First-principles data

At the GGA-PBEsol level, CrSSe [P3m1] shows a net magnetic moment μ of 0.70 Bohr magnetons per atom.
At the SCAN level, NiPd [P4/mmm] (P4/mmm-type order, 22% pairs of dissimilar atoms) shows a net magnetic moment μ of 0.51 Bohr magnetons per atom.
At the HSEsol level, VCr2AlO6 [R3] (-1% (0001) biaxial strain) (remark: not the ground state) shows a net magnetic moment μ of 0.80 Bohr magnetons per atom.
At the GGA-PBEsol level, Na2CuF4 [P2_1/c] (-0.75% (100) biaxial strain) shows a net magnetic moment μ of 0.14 Bohr magnetons per atom.